Simulation summary

Compound; Case; Method; Remark; Lower principal strain of the electrode to fit the film (positive if tensile) [%]; Higher principal strain of the electrode to fit the film (positive if tensile) [%]
a shorted capacitor of polar (Pca21) Hf0.5Zr0.5O2 (001) between N-ended TiN(111) electrodes; 6 cation planes thick, ordered alloy, rock-salt TiN strained to fit the film, abrupt single-domain model, polarization counted from cubic fluorite; r²SCAN+rVV10; not checked against measurements; 1.2; 1.4